Crystal & Case & Method & Result \\
\hline
the second transition state in the aqueous cleavage of the Si-O bond of Si(CH3)3-OSiH3 (a cluster model of a low-k organosilicate) by acetic acid & 3 further explicit waters, etchant at 1 mol/L, associative path; at this point: Si-O breaks and H transfer & B3LYP-D4/C-PCM & length of the Si–O bond to the leaving group 1.969 Å; unsigned wavenumber of the imaginary mode 208 1/cm \\
the intermediate in the aqueous cleavage of the Si-O bond of Si(OSiH3)2F-OSiH3 (a cluster model of SiO2) by H2PO4⁻ & 3 further explicit waters, etchant at 1 mol/L, associative path; at this point: adduct & B3LYP-D4/C-PCM & length of the Si–O bond to the leaving group 1.679 Å \\
TS2 (Si(OSiH$_3$)$_2$F-OSiH$_3$ + H$_2$SO$_4$, Si–O cleavage, SiO$_2$ cluster model, aq.) & 3 further explicit waters, etchant at 1 mol/L, its parts already together, associative path; at this point: H transfer & B3LYP-D4/C-PCM & length of the Si–O bond to the leaving group 1.805 Å; unsigned wavenumber of the imaginary mode 402 1/cm \\
transition state of the gas-phase ligand exchange Cu(dmap)2 + SiH2Cl2 → Cu(dmap)Cl + SiH2ClOCH(CH2N(CH3)2)(CH3) & doublet path; dmap: 1-dimethylamino-2-propoxide & ωB97X-D3(BJ) & forming Si–O bond length 1.79 Å; forming-bond Si-O Mayer BO 0.71 \\
the second transition state in the aqueous cleavage of the Si-O bond of Si(OH)3-OSiH3 (a cluster model of SiO2) by water & no further explicit waters, etchant at 1 mol/L, associative path; at this point: Si-O breaks and H transfer & B3LYP-D4/C-PCM & length of the Si–O bond to the leaving group 1.966 Å; unsigned wavenumber of the imaginary mode 1239 1/cm \\
the first intermediate in the aqueous cleavage of the Si-O bond of SiF3-OB(OH)3⁻ (a cluster model of borosilicate glass) by acid hydrolysis with H3O⁺ & 3 further explicit waters, etchant at 1 mol/L, associative path; at this point: adduct & B3LYP-D4/C-PCM & length of the Si–O bond to the leaving group 1.607 Å \\
third intermediate in the aqueous cleavage of the Si-O bond of SiF3-OSiH3 (a cluster model of SiO2) by water (helped by H3PO4) & 3 further explicit waters, etchant at 1 mol/L, associative path; at this point: adduct & B3LYP-D4/C-PCM & length of the Si–O bond to the leaving group 1.894 Å \\
second transition state in the aqueous cleavage of the Si-O bond of Si(OSiH3)2(SiH3)-OSiH3 (a cluster model of silicon's native oxide) by acid hydrolysis with H3O⁺ & 3 further explicit waters, etchant at 1 mol/L, associative path; at this point: Si-O breaks and H transfer & B3LYP-D4/C-PCM & length of the Si–O bond to the leaving group 2.210 Å; unsigned wavenumber of the imaginary mode 235 1/cm \\
third transition state in the aqueous cleavage of the Si-O bond of Si(OSiH3)3-OH (a cluster model of SiO2) by two HF & 3 further explicit waters, etchant at 1 mol/L, its parts already together, associative path; at this point: Si-O breaks & B3LYP-D4/C-PCM & length of the Si–O bond to the leaving group 2.283 Å; unsigned wavenumber of the imaginary mode 114 1/cm \\
third transition state for Si–O bond cleavage in SiF$_3$-OSi(OH)$_3$ (SiO$_2$ cluster model) by H$_3$PO$_4$ in water & 3 further explicit waters, etchant at 1 mol/L, associative path; at this point: H transfer & B3LYP-D4/C-PCM & length of the Si–O bond to the leaving group 1.876 Å; unsigned wavenumber of the imaginary mode 164 1/cm \\
first transition state in the aqueous cleavage of the Si-O bond of Si(OSi(OH)3)F2-OSi(OH)3 (a cluster model of SiO2) by HF with H3O⁺ & 3 further explicit waters, etchant at 1 mol/L, its parts already together, associative path; at this point: Si-F forms and H transfer & B3LYP-D4/C-PCM & length of the Si–O bond to the leaving group 1.616 Å; unsigned wavenumber of the imaginary mode 199 1/cm; forming Si–F bond distance 2.241 Å; entering group–reaction centre–leaving group angle 83 deg \\
TS2 (Si(OSiH$_3$)F$_2$-OSiH$_3$ + HF, Si–O cleavage, SiO$_2$ cluster model, aq.) & no further explicit waters, etchant at 1 mol/L, associative path; at this point: Si-O breaks & B3LYP-D4/C-PCM & length of the Si–O bond to the leaving group 2.255 Å; unsigned wavenumber of the imaginary mode 147 1/cm \\